| Formula | Symmetry | Case | Functional | Remark | Result |
|---|---|---|---|---|---|
| methylated amorphous SiO$_2$ with 2.8 Si-CH$_3$/nm² and 1.4 OH/nm² (model of SiOCH) | - | reaction O-[C3H9Si]* + Ir(acac)3 → O-Ir(acac)2* + [C3H9Si]acac (Ir(acac)3 = tris(acetylacetonato)iridium) at a full inhibitor layer of (dimethylamino)trimethylsilane (bound by SiMe3(NMe2) + H* → SiC3H9* + C2H7N; 0.7 per nm²), 1.45 nm² cell, gas at 10 Pa | transition-state theory on rev-vdW-DF2//r2SCAN+rVV10 | not checked against measurements; crowded by its periodic images; from a constrained structure, not a true saddle; one patch of a glass that a learned potential made; the slab may have a lower form; with estimated vibrations | log k (base 10, k in s⁻¹) for the surface reaction from the adsorbed state at 250 °C -30.5 |
| InGaZnO$_4$ (amorphous, quench rate = 270 K/ps) | - | O atom (bonded to 1 In, 2 Ga and 1 Zn; 3.75 Å from the defect) at an O vacancy holding two H (charge 0; as two H on metals; the missing O was bonded to 2 In and 2 Ga; nearest metals Ga at 1.8 Å, In at 2.1 Å, Ga at 2.4 Å, In at 2.5 Å and In at 3.6 Å) | r²SCAN | such values missed their lab check; a learned potential made the glass | electric quadrupole coupling constant C_Q of the O-17 nucleus -2.69 MHz; asymmetry η$_Q$ of the quadrupole coupling tensor 0.49 |
| diamond cubic Si | Fd-3m | Te on Si's site, charge +2, no free-carrier scattering | HSE06 (partly with r2SCAN force constants) + T-matrix and Boltzmann transport | the same calculation in r2SCAN missed its lab check on dopants that give free carriers | lattice thermal conductivity at room temperature for a defect concentration of 1 × 10¹⁷ cm⁻³ 173 W/(m K); 300 K lattice thermal conductivity at a defect density of 1E18 cm-3 166 W/(m K); phonon contribution to the thermal conductivity at room temperature with 1 × 10¹⁹ defects per cm³ 136 W/(m K); lattice contribution to the thermal conductivity at room temperature with 1 × 10²⁰ defects per cm³ 72.6 W/(m K) |
| reaction Ru(cymene)(chd)* → Ru(cyclo[C(CH(CH3)2)CHCHC(CH2)CHCH])(chd)* + H* on Ru(0001) | - | chd: 1,3-cyclohexadiene, cymene: p-cymene | RPBE//rev-vdW-DF2 | this method puts whole depositions too far uphill | reaction energy with each species adsorbed separately -1.75 eV |